DFT (PBE) gives Pt2Cu3Al5 (P4/mmm) a V/N of 14.0 Å³ per atom.

DFT (PBEsol) gives φ-AgIn₂ (I4/mcm) ((001) in-plane biaxial strain of +0.8%) (remark: doubtful: the k-mesh, or the interpolation on it, may be too coarse) an electronic DOS in a window of about ±0.2 eV centered on the Fermi energy of 0.411 states/eV per atom.